formula & system & method & remark & shortest interatomic distance from W [angstrom] \\
\hline
an extra W atom in organosilicate glass (SiCOH) with CH2 as a quarter of its bridges & charge +3, mean over cells' lowest sites & DFT (r2SCAN) & this method missed its lab check; the glass is a bond-switching model & 2.11 \\
W interstitial in carbon-doped oxide (SiCOH) with CH3:Si = 2:3 & q = +1, ensemble mean over amorphous models, lowest-energy site in each & DFT (r2SCAN) & this method missed its lab check; the glass is a bond-switching model & 1.68 \\
tungsten interstitial in amorphous LaAlO$_{3}$ & q = 0, ensemble mean over amorphous models, lowest-energy site in each & DFT (r2SCAN) & this method missed its lab check; a learned potential made the glass & 1.83 \\